Simulation summary

RbKZnSi (#38) was studied in GGA-PBEsol, where its density equals 2.881 g/cm³, its mean distance to the nearest neighbour equals 2.955 Å, its lattice constant a equals 6.128 Å, its lattice constant b equals 10.57 Å, its lattice constant c equals 7.761 Å and its mean distance from Si to its 2 nearest neighbours equals 2.355 Å.
Within HSE, a (001)-oriented film of Fe2PdNi6 (ca. 7 Å thick, in the ordered crystal's own setting, outermost Ni sites occupied by Co) (remark: doubtful: the cells may be in different spin or electronic states, so their differences needn't come from the stated change) is found to have a work function of 4.03 eV.
a (001)-oriented scheelite-type LiScF4 surface (12.5 Å thick film) was studied in r²SCAN, where its electron affinity equals 2.99 eV.
Within LDA, Hf2ZrNi3Ga3 (#38) is found to have a density of states within about 0.4 eV of the Fermi level of 0.450 states/eV per atom.